First-principles data

r2SCAN+rVV10 gives one N2 molecule in porous organosilicate glass (SiCOH) with two methyl groups to three Si (modelled as Si27C18O45H54) (at one cell's bottleneck, centred 2.7 Å from the nearest atom of the undisturbed glass, closest contact N to H 2.87 Å) (remark: not checked against measurements; the glass is a bond-switching model; the top is approximate, as no saddle converged) an activation energy of permeability (peak of the lowest-barrier path across the glass, gas-phase reference) of -0.16 eV, a diffusion barrier (highest point on the lowest-barrier path through the glass, relative to the lowest-energy site) of 0.05 eV and a ΔZPE (permeation barrier) of 0.02 eV.

scalar-relativistic r2SCAN gives an isolated pair of neutral Ge and La atoms (lowest electronic state found, positive if the La end is positive) an electric dipole moment at an internuclear distance of 2.2 Å of 5.48 D and an electric dipole moment at an internuclear distance of 2.4 Å of 6.27 D.

ωB97X-D3(BJ) gives vapor-phase HI addition to MoO2Br2 producing MoO(OH)Br2I a S(products) − S(reactants) at 298 K and 1 bar of -137.0 J/(mol K) and a ΔZPE_rxn of 14.8 kJ mol⁻¹.

r2SCAN-D4//ωB97X-D3(BJ) predicts that gaseous IrF (name: iridium monofluoride) (remark: the singlet is spin-contaminated, so the true gap is probably about twice this) has a singlet–triplet splitting ΔE_ST (singlet minus triplet, no ZPE) of 0.35 eV.

RPBE//rev-vdW-DF2 predicts that the step in which adsorbed CH2CCHCCH2 and adsorbed O react to give adsorbed CH2CCHCCH and adsorbed OH on Mo(111) (remark: not checked against measurements) has a ΔE of reaction with adsorbates at infinite separation of 0.28 eV.

HSE06 ΔSCF on HSE06+D3(BJ) geometries predicts that an O atom (bonded to 1 S at 1.53 Å and 1 Al at 1.87 Å with an angle of 149°; 0.0 Å from the defect's centre; 0.2 Å into the amorphous Al2O3 from the interface) at an O dangling bond (backed by one Al) (charge +1; 0.2 Å into the amorphous Al2O3 from the interface) in a stack of monolayer MoS2 capped with amorphous Al2O3 (remark: atoms' shifts narrowly missed their lab check; one small model of the interface; atoms move off their sites) has an O 1s binding energy shift relative to the average inside the defect-free amorphous Al2O3 of 1.64 eV.

ωB97X-D3(BJ) predicts that the insertion MoO2Br2(g) + SiH2(g) → MoO2(SiH2Br)Br(g) (remark: a species has a lower, rearranged form) has a d(Mo–Br) of the broken bond in the product of 3.65 angstrom, a Mayer bond order of the broken Mo-Br bond in the product of 0.07, a length of the newly formed Mo–Si bond in the product of 2.54 angstrom, a Mayer bond order (MBO) of the newly formed Mo–Si bond in the product of 0.91, a length of the newly formed Si–Br bond in the product of 2.22 angstrom and a Mayer bond order (MBO) of the newly formed Si–Br bond in the product of 1.12.

RPBE ΔSCF on r2SCAN+rVV10 geometries predicts that a Cl atom (bonded to 3 W of the surface) of reacted HfCp2Cl2 (split into C10H9ClHf (on W), H (on W) and Cl (on W)) on clean W(110) (surface coverage 0.88 nm⁻²) (remark: not checked against measurements; other products may be lower) has a core-level Cl 2p3/2 binding-energy shift (relative to Cl bonded to Hf in gaseous HfCp2Cl2, after adding the adsorbate-free surface's work function) of 0.28 eV.

RPBE//rev-vdW-DF2 predicts that CCCC(C)O* → CCCCC* + O* on the Al-terminated θ-CuAl2(001) surface (remark: not checked against measurements; the surface itself rearranges) has a ΔE of reaction with adsorbates at infinite separation of -1.39 eV.

GGA-PBEsol gives GaN (gallium nitride) (space group P63mc) (wurtzite, equibiaxial tensile strain in the (11-20) plane, out-of-plane stress relaxed) (remark: not checked against measurements; in r2SCAN an instability sets in before the peak) a first-peak true stress of the perfect crystal in biaxial tension of 33.4 GPa and a biaxial engineering strain at peak stress of 16 %.

HSE06 hybrid DFT predicts that interstitial H next to a Si-on-C antisite defect in 4H-silicon carbide (4H polytype, charge 0, spin 1/2, on the hexagonal site of C, about Cs symmetry, nucleus: Si with 1 H at 1.66 Å and 4 Si at 2.15 to 2.19 Å, part of the defect, 1.66 Å from the atom with the most spin) (remark: this charge is never the stable one) has a Voronoi spin population of the atom of 0.129 electrons, a net s-electron spin within the atom's projector augmented-wave sphere of 0.004 electrons, a p-orbital spin population in the atom's PAW sphere of 0.025 electrons and a d contribution to the site's PAW-sphere spin magnetisation of 0.036 electrons.

RPBE//rev-vdW-DF2 gives an adlayer of atomic C on Si-terminated NiSi2(111) (1.15 nm² cell) (remark: not checked against measurements; the surface itself rearranges) a mean reaction energy per adsorbate for forming the adlayer from CH4(g) and H2(g), at 8.7 nm⁻² of 2.74 eV, a mean reaction energy per adsorbate for forming the adlayer from CH4(g) and H2(g), at 9.5 nm⁻² of 2.76 eV and a mean reaction energy per adsorbate for forming the adlayer from CH4(g) and H2(g), at 10.4 nm⁻² of 2.83 eV.

r2SCAN ΔSCF on r2SCAN+rVV10 geometries gives a C atom (bonded to 3 H and C) of intact adsorbed EtI on clean TiN(100) (surface coverage 0.86 nm⁻²) (remark: not checked against measurements) a core-level C 1s binding-energy shift (relative to C bonded to 3 H and C in gaseous EtI, after adding the adsorbate-free surface's work function) of -2.09 eV, an initial-state part of the C 1s shift (relative to C bonded to 3 H and C in gaseous EtI, after adding the adsorbate-free surface's work function) of 0.31 eV and a final-state (screening) part of the C 1s shift (relative to C bonded to 3 H and C in gaseous EtI, after adding the adsorbate-free surface's work function) of -2.40 eV.

LAK predicts that O vacancy (V_O) in an MIM stack of amorphous ZrO2 with TiN(001) electrodes, 5.2 more O atoms/nm² (within the amorphous ZrO2 layer, d = 5.9 Å from the electrode's outermost plane, interface 2, 4 Zr neighbours, 8.6×10¹³ cm^-2) (remark: one site in one model) has a charge state of the defect when the electrode sets the Fermi level of 2 e and a number of electrons donated to the metal gate by the defect, Bader partitioning of 0.71.

r2SCAN+rVV10 on rescaled rev-vdW-DF2 geometries gives one zinc atom incorporated on the iridium sublattice of IrSi at 0.8 Å below the silicon-terminated (011) face (axis convention b < a < c) (remark: the same calculation in rev-vdW-DF2 missed its lab check on pure metals) a substitution energy of Zn for Ir relative to bulk Zn and bulk Ir of 0.59 eV.

transition-state theory on optB88-vdW//r2SCAN+rVV10 predicts that the reaction [C4H9S]* + Ru(chd)(CO)3 → [C4H9S]Ru(chd)(CO)2* + CO (Ru(chd)(CO)3 = tricarbonyl(1,3-cyclohexadiene)ruthenium) at a full inhibitor layer of butanethiol (bound by BuSH → C4H9S* + ½ H2; 5.7 per nm²), less one molecule per cell, on clean Ru(0001) (at a gas pressure of 10 Pa, in a 1.57 nm² simulation cell) (remark: not checked against measurements; from a constrained structure, not a true saddle; the top may be a constrained point on the way into the layer; with estimated vibrations) has a log k (base 10, k in s⁻¹) for the surface reaction from the adsorbed state at 250 °C of -23.8.